Computed values

monoclinic Ba2SiSe4 (P2_1/m) by r²SCAN+rVV10 shifted to the HSE06 gap -> onset of direct absorption at 1 per μm 3.30 eV, calculated onset above band gap 0.04 eV, onset of direct absorption at 10 per μm 3.99 eV, direct absorption at 589 nm 0.00 per μm, efficiency of an ideal solar cell 0.5 μm thick by direct absorption 1.9 %
triclinic C16H14CdN6S4 (P-1) by r²SCAN+rVV10 shifted to the HSE06 gap -> refractive index at long wavelengths 1.83, electronic permittivity 3.34, refractive index at 589 nm 1.88, birefringence at long wavelengths 0.273, birefringence at 589 nm 0.301, Abbe number 22